Compound & Symmetry & System & Method & Remark & Result \\
\hline
bare Au(111) & - & ordered monolayer of the alcohol C8H18O (R-OH → RO* + ½ H2, R = octyl), 3.92 molecules per nm², 2 per cell & r2SCAN+rVV10 on rev-vdW-DF2 geometries & this kind of calculation missed its lab check; such changes were mostly too negative; without the herringbone reconstruction & change in work function on coating -0.64 eV \\
amorphous InGaZnO_x (In/Ga/Zn molar ratio 1/4/1) & - & Ga atom (bonded to 5 O; to 4 O without the defect; 3.71 Å from the defect) at an O vacancy holding one H (charge -1; as H on metal; the missing O was bonded to 2 Ga; nearest metals Ga at 1.9 Å, Ga at 2.3 Å, Zn at 2.6 Å, Ga at 2.9 Å and Zn at 3.0 Å) & r2SCAN & not checked against measurements; a learned potential made the glass; metals trap two of the electrons, and in HSE06 such forms are almost never as stable as charge +1; without the cell's charged background, about 0.2 eV higher per unit of positive charge; with the core hole its sign may differ & initial-state Ga 1s binding-energy shift (relative to its element's mean in the defect-free film) -0.02 eV; initial-state Ga 1s binding-energy shift (relative to the same atom without the defect) -0.01 eV \\
AlN(10$\bar{1}$0) with all Al on-top sites singly occupied by NH$_{2}$ and all N on-top sites by H & - & band of the symmetric Hf-N stretch of NH2 bonded to Hf (one mode per cell) at the reacting site after the step N-H* + N-Hf(NH2)3* → (N)2Hf(NH2)2* + NH3 (earlier: HfCl4 binds at N-H and loses Cl as HCl, then NH3 replaces the grafted group's Cl with NH2, releasing HCl (three times)), computational cell 0.9 nm² in area & PBEsol & not checked against measurements; the product may have lower forms; less sure, as it couples to atoms that were held & infrared intensity (per cell, field normal to the surface) 33 km/mol \\
InAlP$_{2}$ (P-4m2) at a substitutional Cd doping level of 1.4×10²¹/cm³ (12.5% of In positions) & - & ordered alloy supercell, periodic charge-neutral doping, pristine r2SCAN lattice constants, SOC not included & r2SCAN & the same calculation in HSE06 missed its lab check & theoretical change in the band gap (undoped host with as many holes in jellium) 0.054 eV; optical effective mass (undoped host with as many holes in jellium) 0.702 m_e; unscreened plasma energy (undoped host with as many holes in jellium) 1.63 eV \\
a 4-atom Ni cluster on bare rutile TiO2(110) & - & lowest form found, unreacted with the surface & rev-vdW-DF2 & the same calculation in r2SCAN+rVV10 missed its lab check; the program warned about an electronic state; depends on the slab's thickness & binding energy per atom against free atoms (positive if bound) 3.25 eV \\
reaction Si2H6* → 2 SiH3* on Si-terminated C54-TiSi2(111) precovered with 15.4 F per nm² & - & slab area 1.36 × 10⁻¹⁴ cm² per cell & harmonic transition-state theory on RPBE//rev-vdW-DF2 & the surface itself rearranges; the layer rearranges into a lower form than its reference; it may split as it lands; the layer has a lower arrangement that the search missed; counts from the reactant's rearranged layer; the top may be too high, as its layer is in a higher form than the reactant's; may include a further rebuilding of the surface; only an estimate, as no saddle converged; the reactant is unbound in this method, so this means little & log10 of the forward rate constant in s⁻¹ (200 °C) -21.7; log10 of the forward rate constant in s⁻¹ (300 °C) -15.6; log10 of the forward rate constant in s⁻¹ (400 °C) -11.3 \\
SiC & P63mc & recoiling Si atom, 4H polytype, on one of the polytype's inequivalent sites, bonded to 4 C, 192-atom cell at 0 K, kicked about 3° off [0001], 3° from pointing at a bonded neighbour, on a line that passes 0.1 Å from the C atom 1.9 Å ahead, one trajectory after a recoil of 61.6 eV & r2SCAN molecular dynamics & - & number of vacant C sites left 0.00; number of vacant Si sites left 0.00; number of atoms left out of place (interstitial, shifted or on another element's site) 2; number of atoms that took a like atom's site 0.00; final distance of the struck atom from its site 1.6 Å \\
diamond (carbon) & - & oxygen-vacancy pair (O$_{C}$–V$_{C}$), μ$_{tot}$(q = +2) = 0 μB, μ$_{tot}$(q = +1) = 1 μB & HSE06 & may be a broken-symmetry spin state; such values missed their lab check & relaxation energy (charge +2, from the geometry of charge +1) 0.12 eV; Huang Rhys factor (charge +2, from the geometry of charge +1) 1.4; effective phonon energy (charge +2, along the +2/+1 configuration coordinate) 84 meV; relaxation energy (charge +1, from the geometry of charge +2) 0.12 eV; Huang Rhys factor (charge +1, from the geometry of charge +2) 1.4; effective phonon energy (charge +1, along the +2/+1 configuration coordinate) 87 meV \\